Computed values

compound  space group  case  theory  calculated Eg^dir [eV]  observed
Mg2Si  Fm-3m  -1.5% biaxial strain in the (001) plane  DFT-r2SCAN  2.478  unstrained Mg2Si (Fm-3m): smallest direct gap 2.17 eV
NaTlO2  No. 166  -  PBE0@PBE  2.540  -